Ca₄LiB₃N₆ [Im3̄m], neutral H interstitial, 28-site supercell, all Δμ = 0 relative to the elemental phases | DFT-HSE06 (remark: doubtful: it includes the strain energy of another functional's geometry) | formation enthalpy: 1.85 eV
MoTa₅N₆ [P31m], neutral N vacancy (next to 5 Ta), 36-site supercell, all Δμ = 0 relative to the elemental phases | DFT-PBEsol | formation enthalpy: 3.21 eV
Zn₂AgSc [Fm3̄m], neutral Sc antisite on the Ag site, 32-site supercell, all Δμ = 0 relative to the elemental phases | AM05 (remark: doubtful: it includes the strain energy of another functional's geometry) | formation enthalpy: 0.16 eV
MgB2GeO6 [R-3], neutral O vacancy, 40-atom cell, from the pure elements | AM05 (remark: doubtful: it includes the strain energy of another functional's geometry) | formation enthalpy: 5.36 eV